Computed values

CCSD(T)//ωB97X-D3(BJ) run on the gas-phase oxidative addition MoBr4 + SiH4 → MoH(SiH3)Br4 (remark: the same calculation in ωB97M-V missed its lab check on transition metals' reaction enthalpies; a species has a lower, rearranged form) finished: ΔH_rxn at 298 K = 102.7 kJ mol⁻¹
r2SCAN-D4//ωB97X-D3(BJ) run on the gas-phase ligand exchange WCl5 + Zn(C2H5)2 → W(C2H5)Cl4 + Zn(C2H5)Cl (remark: not checked against measurements; strong spin-orbit coupling is left out) finished: ΔH_rxn at 298 K = -79.6 kJ mol⁻¹
r2SCAN-D4//PBE0-D3(BJ) run on gas-phase reaction cyclo[C(CH2CH3)(SiI3)CHCHCHCH] → cyclo[C(CH2CH3)(SiI2)CHCHCHCH] + I (remark: not checked against measurements) finished: enthalpy of reaction at 298 K = 268.4 kJ mol⁻¹
CCSD(T)//PBE0-D3(BJ) run on gas-phase reaction WCl5 → WCl4 + Cl (remark: spin-orbit coupling is treated only roughly) finished: enthalpy of reaction at 298 K = 259.5 kJ mol⁻¹